An O atom (bonded to 1 In and 3 Zn; 3.07 Å from the defect) at an O vacancy holding one H (charge +1; as H on metal; the missing O was bonded to 1 In, 1 Ga and 2 Zn; nearest metals Zn at 2.1 Å, Ga at 2.1 Å, In at 2.1 Å, Zn at 2.3 Å and Zn at 3.3 Å) in amorphous InGaZnO₄ was studied in HSE06 on r2SCAN geometries (remark: such values missed their lab check; a learned potential made the glass), where its quadrupole coupling C_Q of ¹⁷O equals 3.15 MHz.